Computed values

| crystal | system | functional | remark | bond length d(Cl-Zr) [Å] | bond length between adsorbate Cl and surface Hf [Å] | height h above the top non-H atom of the adsorbate-free slab [Å] |
|---|---|---|---|---|---|---|
| F/a-HfO2 at 6.7 F atoms nm⁻² | Cl atom (bonded to Zr, and to Hf of the surface; one of 2 alike) of intact adsorbed ZrCl4, coverage = 0.84/nm2 | r2SCAN+rVV10 | one small patch, and a learned potential made the glass; the surface is metastable, as it has a lower form; a bond of the surface opens | 2.40 | 3.06 | 0.0 |